Task: estimate the DFT-r2SCAN result for hexagonal ZnLiBO₃ (P6̄).
Answer: volume 9.4 Å³ per atom